{"formula": "Bi3SbS2Te4", "sg": "P1", "case": "neutral Bi vacancy (next to 4 S and 2 Te), 30-atom cell, from the pure elements", "xc": "rVV10", "formation energy [eV]": 2.20}
{"formula": "TcF2Cl2", "sg": "Cmmm, orthorhombic", "case": "neutral Cl-on-Tc antisite defect (ClTc), 30-atom supercell, referenced to the pure elements", "xc": "r²SCAN+rVV10", "formation energy [eV]": 5.73}
{"formula": "PtAgBi6", "sg": "R-3", "case": "neutral Bi-on-Ag antisite, 32-atom cell, from the pure elements", "xc": "DFT (PBEsol)", "remark": "doubtful", "formation energy [eV]": 0.35}
{"formula": "Mg4ZrNb3N8", "sg": "R-3m, rhombohedral", "case": "neutral Mg monovacancy (VMg) (site 1 of 2), 32-atom supercell, referenced to the pure elements", "xc": "DFT (r2SCAN)", "formation energy [eV]": 2.87}
{"formula": "BeCdHg6Se8", "sg": "P-42m", "case": "neutral Hg interstitial, 32-atom cell, from the pure elements", "xc": "hybrid DFT (HSE06)", "remark": "doubtful: it includes the strain energy of another functional's geometry", "formation energy [eV]": 2.21}
{"formula": "CaMg14Zr", "sg": "P4/mmm, tetragonal", "case": "neutral interstitial O atom (O_i), 32-atom supercell, referenced to the pure elements", "xc": "hybrid DFT (HSE06)", "remark": "doubtful: it includes the strain energy of another functional's geometry", "formation energy [eV]": -4.20}
{"formula": "W2RuCuAl4", "sg": "Pmm2, orthorhombic", "case": "neutral Cu-on-Al antisite defect (CuAl) (next to 8 Al and 4 W), 32-atom supercell, referenced to the pure elements", "xc": "PET-OMAD-S (machine-learned potential)", "formation energy [eV]": 0.84}
{"formula": "YCu11Zn", "sg": "P-1, triclinic", "case": "neutral Cu monovacancy (VCu) (next to 8 Cu and 2 Zn), 26-atom supercell, referenced to the pure elements", "xc": "PET-OMat-S (machine-learned potential)", "formation energy [eV]": 0.90}
{"formula": "Ba2SrB2O6", "sg": "C2/m, monoclinic", "case": "neutral interstitial Cu atom (Cu_i), 33-atom supercell, referenced to the pure elements", "xc": "MS1", "remark": "doubtful: it includes the strain energy of another functional's geometry", "formation energy [eV]": 4.87}
{"formula": "PtAl8", "sg": "I4/mmm, tetragonal", "case": "neutral interstitial He atom (He_i), Al-rich environment, 27 atoms per supercell", "xc": "DFT (r2SCAN)", "formation energy [eV]": 3.96}
{"formula": "WCoPt", "sg": "Imm2, orthorhombic", "case": "neutral W-on-Co antisite defect (WCo), 27-atom supercell, referenced to the pure elements", "xc": "DFT (r2SCAN)", "formation energy [eV]": 1.13}
{"formula": "CrMn2C", "sg": "Cmcm", "case": "neutral C vacancy, 24-atom cell, from the pure elements", "xc": "DFT (r2SCAN)", "formation energy [eV]": 0.81}
{"formula": "La2AuAl7", "sg": "P4mm, tetragonal", "case": "neutral Au monovacancy (VAu), 40-atom supercell, referenced to the pure elements", "xc": "hybrid DFT (HSE06)", "remark": "doubtful: it includes the strain energy of another functional's geometry", "formation energy [eV]": 2.34}
{"formula": "AuTlSb", "sg": "Pna21, orthorhombic", "case": "neutral Tl-on-Sb antisite defect (TlSb) (site 2 of 2), 24-atom supercell, referenced to the pure elements", "xc": "DFT (r2SCAN)", "formation energy [eV]": 0.53}
{"formula": "ordered In0.6Ga0.4P0.2As0.8", "sg": "Cm, monoclinic", "case": "neutral Ga-on-As antisite defect (GaAs) (site 4 of 4), 30-atom supercell, referenced to the pure elements", "xc": "DFT (r2SCAN)", "remark": "doubtful", "formation energy [eV]": 2.15}
{"formula": "Y8InSn5", "sg": "I-4, tetragonal", "case": "neutral Y monovacancy (VY) (site 2 of 2), 28-atom supercell, referenced to the pure elements", "xc": "SevenNet-l3i5 (machine-learned potential)", "formation energy [eV]": 2.18}
{"formula": "SrMg4Ge3", "sg": "P4/mmm, tetragonal", "case": "neutral Ge monovacancy (VGe) (8-fold site), 32-atom supercell, referenced to the pure elements", "xc": "OFR2", "remark": "doubtful: it includes the strain energy of another functional's geometry", "formation energy [eV]": 2.28}
{"formula": "TaRu3IrCo3", "sg": "P-4m2, tetragonal", "case": "neutral Ta-on-Co antisite defect (TaCo) (next to 2 Co, 2 Ir, 6 Ru and 2 Ta), 32-atom supercell, referenced to the pure elements", "xc": "PET-OMat-S (machine-learned potential)", "formation energy [eV]": -0.39}
{"formula": "ordered Hf0.5Zr0.5NbN2", "sg": "P3m1, trigonal", "case": "neutral Hf monovacancy (VHf), 32-atom supercell, referenced to the pure elements", "xc": "PET-OMat-S (machine-learned potential)", "formation energy [eV]": 2.82}
{"formula": "Ta10Ga6C", "sg": "P-31m", "case": "neutral Ta vacancy (site 2 of 3), 34-atom cell, from the pure elements", "xc": "r²SCAN+D3(BJ)", "formation energy [eV]": 1.95}
{"formula": "ordered Ga0.5Al0.5As0.25Sb0.75", "sg": "Cm, monoclinic", "case": "neutral interstitial Ga (Ga_i), 48-atom supercell, referenced to the pure elements", "xc": "DFT (LDA)", "remark": "doubtful: it includes the strain energy of another functional's geometry", "formation energy [eV]": 1.32}
{"formula": "Mo7RuN8", "sg": "P3m1, trigonal", "case": "neutral interstitial H atom (H_i), 32-atom supercell, referenced to the pure elements", "xc": "DFT (PBEsol)", "formation energy [eV]": 1.66}
{"formula": "ordered Ge0.8Si0.2", "sg": "C2/m, monoclinic", "case": "neutral Ge monovacancy (VGe) (site 4 of 4), Si-rich environment, 30 atoms per supercell", "xc": "AM05", "remark": "doubtful: it includes the strain energy of another functional's geometry", "formation energy [eV]": 2.66}
{"formula": "La2Pd4NiSb3", "sg": "P-4m2, tetragonal", "case": "neutral Pd monovacancy (VPd) (site 2 of 3), 30-atom supercell, referenced to the pure elements", "xc": "DFT (PBEsol)", "formation energy [eV]": 1.11}